[HSE06 hybrid DFT] Ge5Sn (P-3m1), neutral vacancy on the Sn sublattice, calculated in a cell of 36 atoms: density of states within about 0.4 eV of the Fermi level = 0.146 states/eV per atom
[r2SCAN meta-GGA] As3In8N5 (P3m1): density of states within about 0.4 eV of the Fermi level = 0.084 states/eV per atom
[HLE17] AgPt3 (I4/mmm), Pb dopant on an Ag site, Pb doping level: 11.1%: density of states within about 0.4 eV of the Fermi level = 1.022 states/eV per atom
[BEEF-vdW] Ba3CaMg4 (P4/mmm): density of states within about 0.4 eV of the Fermi level = 0.976 states/eV per atom